| Crystal | Symmetry | System | Functional | Remark | Result |
|---|---|---|---|---|---|
| CH2C(C)CHC adsorbed on Ru(0001) | - | - | rev-vdW-DF2 | - | minimum bond length from adsorbed-species carbon to surface ruthenium 1.99 Å; max. C-C bond length (adsorbate) 1.48 Å; C–H bond distance in the adsorbate 1.09 Å |
| β-SiC | - | substitutional Cu impurity at the C site, charge state +3, off-site Cu (interstitial–vacancy-like), free-carrier scattering neglected, defect concentration 1×10²⁰ cm⁻³ | HSE06 (partly with r2SCAN force constants) + T-matrix and Boltzmann transport | the same calculation in r2SCAN missed its lab check on dopants that give free carriers; the defect's scattering is probably a little low; may not be converged in the phonon mesh; from a small supercell, whose images affect the defect strongly | κL (300 K, defect IFC perturbation only) 214 W/m·K |
| wurtzite BeO with Mg on 50% of the cation sites | - | stress-free, one quasi-random Be24Mg24O48 cell | r2SCAN+rVV10 | - | mean Bader charge on Be atoms 1.76 e; mean Bader charge on Mg atoms 1.73 e; mean Bader charge on O atoms -1.75 e |
| zinc-blende GaAs | F-43m | H on As's site, charge -2, H relaxed off the site, like an interstitial beside a vacancy | DFT-HSE06 | from a small supercell, whose images affect the defect strongly | minimum hydrogen–gallium separation within the combined coordination environment of H and its starting site 1.61 Å; distance r(H–Ga) to the 2nd nearest of the Ga atoms adjacent to H or to its site before relaxation 1.89 Å; H···Ga contact distance for the 3rd to 4th closest of the Ga atoms adjacent to H or to its site before relaxation 3.05 Å; length of each of the 2 shortest H–As contacts, counting neighbors of H and of its unrelaxed position 3.19 Å |
| interstitial C at the coincidence interface of Pnma NiSi(010) with Ta-terminated WC-type TaN(0001) | - | 1 solute per 1.42 nm², 5:19 surface unit cell match, twist angle 7.4°, TaN strain 3.5% and -3% | DFT-r2SCAN | not checked against measurements; an idealized interface, with no sites tried inside the TaN | lowest segregation energy relative to an interstitial site in bulk NiSi (negative = favored) -2.39 eV |
| Au | Fm-3m, no. 225 | unsupported (111) film with a thickness of 1.43 nm, made, number of atomic layers: 6, T: 300 K, transport axis: [1-21] | RPBE on rescaled r2SCAN geometries | not checked against measurements | ballistic conductance per width G/W at -0.2 eV relative to the Fermi level 14.9 G₀/nm; ballistic conductance per width G/W at -0.1 eV relative to the Fermi level 15.2 G₀/nm; ballistic conductance per width G/W at +0.1 eV relative to the Fermi level 15.4 G₀/nm; ballistic conductance per width G/W at +0.2 eV relative to the Fermi level 15.6 G₀/nm |
| low-density amorphous InGaZnO4 (5.24 g/cm³) | - | O atom (bonded to 1 In, 1 Ga and 2 Zn; 2.69 Å from the defect) at an O vacancy holding one H (charge -1; as H on metal; the missing O was bonded to 2 In and 1 Ga; nearest metals In at 1.6 Å, In at 2.0 Å, In at 2.9 Å, In at 3.5 Å and Ga at 3.5 Å) | DFT-r2SCAN | not checked against measurements; a learned potential made the glass; metals trap two of the electrons, and in HSE06 such forms are almost never as stable as charge +1; without the cell's charged background, about 0.2 eV higher per unit of positive charge; with the core hole its sign may differ | ΔEB(O 1s, initial state) with respect to the pristine-film O average 0.19 eV; O 1s BE shift (initial state only, same atom, defective minus pristine) 0.19 eV |
| a-In–Ga–Zn–O with cation ratio In:Ga:Zn = 3:1:1 | - | O atom (bonded to 4 In; 2.85 Å from the defect) at an O vacancy holding one H (charge +1; as H on metal; the missing O was bonded to 3 In; nearest metals In at 2.0 Å, In at 2.1 Å, In at 2.2 Å, In at 3.2 Å and Ga at 3.6 Å) | LAK on r2SCAN geometries | such values missed their lab check; a learned potential made the glass | ¹⁷O quadrupolar coupling constant C_Q 2.06 MHz |
| the gas-phase ion-pair formation e⁻ + TiF4(NCMe) → TiF3(NCMe)⁺ + F⁻ + e⁻ | - | NCMe: acetonitrile | ωB97M-V//ωB97X-D3(BJ) | not checked against measurements | 0 K thermochemical threshold energy 8.87 eV |
| non-crystalline TiO2 with 4.1 surface OH groups per square nanometer | - | reaction Mo(MeCp)(CO)2(NO) → Mo(MeCp)(CO)(NO)* + CO (Mo(MeCp)(CO)2(NO) = dicarbonyl(methylcyclopentadienyl)(nitrosyl)molybdenum), surface cell area 1.46 nm² | optB88-vdW//r2SCAN+rVV10 | r2SCAN+rVV10 missed its lab check on barriers; one patch of a glass that a learned potential made | transition-state energy relative to the adsorbed state 1.42 eV; transition-state energy referenced to the reactants at infinite separation 0.30 eV |
| Al in place of Si at the Σ = 5 (210) symmetric tilt grain boundary (tilt axis [001]) in fluorite NiSi2 | - | 1.30 nm² per solute atom | RPBE | not checked against measurements; the cut leaves faces that lie above the crystal's plain ones | change in ideal work of separation per segregant atom, Rice-Wang thermodynamic model, segregant at its most favourable site on either fracture surface (negative if embrittling) 0.33 eV |
| clean m-ZrO2(-111) | - | surface O atom (bonded to 3 Zr; 2.5 Å below the surface's top heavy atom; one of 3 alike) | r2SCAN ΔSCF on r2SCAN+rVV10 geometries | its lab check passed, but had no case like this | EB(O 1s) (E_vac = 0, calibrated to one experimental line) 534.99 eV; EB(O 1s) − EB(substrate O 1s) -0.16 eV; initial-state contribution to the O 1s core-level shift relative to the substrate peak -0.24 eV; O 1s XPS shift due to final-state effects, measured from the substrate's own peak 0.08 eV |
| cubic Y2O3 | - | native O interstitial next to a native O interstitial, energetically preferred configuration in each charge state | DFT-r2SCAN | not checked against measurements | minimum eigenvalue of the elastic dipole tensor P(q = -2), electron chemical potential at the VBM (positive for a defect that expands the host) 12.2 eV; middle of the three eigenvalues of the elastic dipole P, charge state q = -2, Fermi level pinned at the VBM, P > 0 for expansion 16.1 eV; elastic dipole tensor, max. principal value (q = -2, EF at VBM, > 0 for expansion) 21.7 eV |
| aqueous conversion of [Sc(C4H4O6)(H2O)4]⁺ (pentagonal bipyramidal, singlet, ligand bound by 1 alcohol OH and 2 carboxyl O, protonated at alcohol O and coordinated alcohol O) to [Sc(C4H4O6)(H2O)5]⁺ (square antiprismatic, singlet, ligand bound by 1 alcohol OH and 2 carboxyl O, protonated at alcohol O and coordinated alcohol O) | - | balanced by liquid water; ligand, in any protonation state: L-tartrate | PBE0-D3(BJ)/SMD//B3LYP-D4 with no outer waters | not checked against measurements | change in standard Gibbs free energy at 25 °C 19.1 kJ/mol |
| dissociative attachment process e + WH2Cl → H⁻ + WHCl in the gas phase | - | - | B2GP-PLYP-D3(BJ)//ωB97X-D3(BJ) | not checked against measurements | 0 K thermochemical threshold energy 2.41 eV |
| non-crystalline SiO2 with 4.1 surface OH groups per square nanometer | - | Mo(CO)6 adsorbed on a full inhibitor layer of CF3COOH (bound by CF3COOH + OH* → C2O2F3* + H2O; 3.4 per nm²), less one molecule per cell,, A = 1.45 nm², P = 10 Pa | transition-state theory on optB88-vdW//r2SCAN+rVV10 | not checked against measurements; one patch of a glass that a learned potential made; the slab has a lower form; with estimated vibrations | log10 of the fractional coverage of physisorbed or chemisorbed intact molecules in equilibrium with the gas at 250 °C, not counting reactions -5.5 |
| Pca2₁ Hf0.5Zr0.5O2 with 6.25% Gd on cation sites, compensated by vacancies on 1.56% of O sites | - | (001) film with εxx = εyy = -1% in the film plane, one Hf15Zr15Gd2O63 SQS supercell, all polar units switched together via the tetragonal phase | r2SCAN+rVV10 | - | mean anion displacement relative to the cations 0.545 Å; effective charge per anion over the polarisation reversal path -2.00 e |
| zinc-blende GeSi | - | substitutional Pb impurity at the Ge site, ordered cell, neutral defect density 1e20 cm⁻³ | HSE06 (partly with r2SCAN force constants) + T-matrix and Boltzmann transport | the same calculation in r2SCAN missed its lab check; the real, disordered material conducts heat much less well | phonon thermal conductivity at 300 K with the defect's mass mismatch but unchanged force constants 46.9 W/m·K; κL (300 K, defect IFC perturbation only) 102 W/m·K |
| COOH* dissociation to CO* + OH* on RuAl(100)-Al | - | - | harmonic transition-state theory on rev-vdW-DF2 | this method missed its lab check on barriers | log10(k1/s⁻¹), forward step, T = 200 °C 7.1; log10(k1/s⁻¹), forward step, T = 300 °C 8.1; log10(k1/s⁻¹), forward step, T = 400 °C 8.8; log10 of the backward rate constant in site⁻¹ s⁻¹ at 300 °C and unit coverages 3.7 |
| Hf3As2 | Pnma, no. 62 | r2SCAN-optimized geometry with lattice parameters b < c < a | DFT-PBEsol | - | areal ballistic conductance for transport normal to the (111) plane 0.236 ×10¹⁵ S/m² |
| β-Si3N4 | P63/m | Ge on N's site, charge -2, spin 1/2, on the N site with 3 Si at a mean 1.74 Å, about Cs symmetry, nucleus: Ge with 3 Si at 2.19 to 2.22 Å, part of the defect, 2.19 Å from the atom with the most spin | DD-PBE0 on HSE06 geometries | this charge is never the stable one | germanium-73 quadrupole coupling constant (QCC) 52.9 MHz; spin density integrated over the atom's Voronoi cell 0.004 electrons |
| AlN:B (8.33 cat%), layered hexagonal structure with the layers fixed flat | - | lattice-matched in plane to wurtzite (0001), biaxially strained by 0%, one SQS supercell (Al44B4N48) | r2SCAN+rVV10 | not checked against measurements | a-axis lattice parameter 3.061 Å; c 4.568 Å |
| bare Mo(110) substrate | - | ordered monolayer of the thiol C12H23F3S (R-SH → RS* + ½ H2, R = 12,12,12-trifluorododecyl), Γ = 3.58 molecules nm⁻², 1/cell | r2SCAN+rVV10 on rev-vdW-DF2 geometries | this kind of calculation missed its lab check; such changes were mostly too negative | change in work function after coating (Δφ) -0.86 eV |
| SiH(GeH3)(SiH3)-SiH3/F⁻ etch reaction (SiGe cluster model, Si-Si bond breaking, aqueous) | - | microsolvated by 3 extra waters, 1 mol/L etchant, associative route | ωB97M-V/SMD//B3LYP-D4 | this method missed its lab check; no saddle was found, so a constrained structure stands in for it | Eel(TS2, Si–Si breaking) − Eel(separated reactants) 48.2 kJ/mol |
| the reaction Si2H6* → SiH3SiH2* + H* on Ni/Si-terminated NiSi(111) precovered with 2.6 Si per nm² | - | 1.16 nm² cell | RPBE//rev-vdW-DF2 | the reactant is unbound in this method, so this means little | transition-state energy relative to the adsorbed reactant 0.50 eV |
| a-In–Ga–Zn–O with cation ratio In:Ga:Zn = 5:1:3 | - | O atom (bonded to 2 In and 1 Zn; 2.97 Å from the defect) at interstitial H (charge -1; as a hydroxyl; nearest metals Zn at 2.4 Å, In at 2.6 Å, Zn at 2.6 Å, In at 2.7 Å and Zn at 2.9 Å) | LAK on r2SCAN geometries | such values missed their lab check; a learned potential made the glass; it may ionize in a larger cell; metals trap two of the electrons, and in HSE06 such forms are almost never as stable as charge +1; includes a lasting rearrangement of the glass | ¹⁷O quadrupolar coupling constant C_Q 4.54 MHz |
| O_i near the a-Al2O3/a-InGaZn4O7 interface | - | 7.0 Å into the amorphous InGaZn4O7 from interface 2, bonded to 1 In + 3 Zn at charge +2, bonded to 1 Ga + 2 In + 1 Zn at charge -2 | DFT-r2SCAN | one site in one model; a metastable level in HSE06; the glass itself may hold the carrier; the defect moves or rebonds away from this site; the same calculation in HSE06 missed its lab check | 0/-1 CTL referenced to the VBM of amorphous InGaZn4O7 0.73 eV |
| gas-phase reaction Lu(OtBu)3 → Lu(OH)(OtBu)2 + Me2C=CH2 | - | - | r2SCAN-D4//PBE0-D3(BJ) | not checked against measurements | 298 K reaction enthalpy 68.4 kJ/mol |
| gas-phase dissociation MoCp2(OH)2⁺ → MoCp2(OH) + OH⁺ | - | - | ωB97M-V//ωB97X-D3(BJ) | not checked against measurements | dissociation energy at 0 K 9.67 eV |
| amorphous In-Ga-Zn oxide (In:Ga:Zn = 1:1:4) | - | Ga atom (bonded to 4 O; 3.81 Å from the defect) at an O vacancy (charge 0; the missing O was bonded to 1 In, 1 Ga and 2 Zn; nearest metals Ga at 1.6 Å, Zn at 1.7 Å, In at 2.4 Å, Zn at 2.6 Å and Zn at 3.3 Å) | DFT-r2SCAN | such values missed their lab check; a learned potential made the glass | C_Q(⁷¹Ga) 9.9 MHz; EFG asymmetry parameter η 0.33 |
| aqueous-phase Si–Br cleavage through HF attack on a Si(SiH3)3–Br cluster representing silicon after halogen etching | - | microsolvated by 3 extra waters, 1 mol/L etchant, associative route | ωB97M-V/C-PCM//B3LYP-D4 | this method missed its lab check; rough, as its top isn't a saddle | Gibbs free energy of activation ΔG‡ at 25 °C for the greatest climb from the reactants or any previously reached minimum 40.6 kJ/mol; log10 of the pseudo-first-order Eyring rate constant per bond in s⁻¹ at 25 °C and 1 mol/L etchant 5.7 |
| Nd-substituted anatase TiO2 with 2 Nd on the Ti sublattice and 1 vacancy on the O sublattice per 12 f.u. | - | lowest-energy config. found, stress σ = 0, s.g. P1, ideal anatase axes a ≤ b | r2SCAN+rVV10 | not checked against measurements; the anatase cell is partly reconstructed | cell length a 3.534 Å; lattice parameter b 3.648 Å; lattice constant c 11.217 Å; volume per f.u. 35.86 Å³; largest deviation of α, β or γ from 90° 4.9 deg |